Simulation summary

crystal & symmetry & theory & remark & result \\
\hline
HoPd3S4(211) & Pm-3n, #223 & DFT (r2SCAN) & - & surface energy 0.80 J/m2 \\
Pd6CuSb & Fm-3m, #225 & DFT (r2SCAN) & - & bulk modulus 171 GPa \\
BaAuAl2Ge(001) & I4mm, #107 & DFT (r2SCAN) & on the first side of (001), O next to Ba, H to Au & energy of H2O's fragments side by side in r2SCAN -1.30 eV \\
ZrCu6Si2 & P-3m1, #164 & DFT (r2SCAN) & - & formation energy -0.26 eV/atom \\